Calculated properties

Task: estimate the PBE0 result for Bi2ScO4F (No. 12).
Answer: calculated band gap 4.28 eV